DFT results

We ran GGA-PBEsol on Ti$_6$CrWFe$_4$ intermetallic (space group No. 139) and found that its density of states within about 0.4 eV of the Fermi energy is 0.768 states/eV per atom.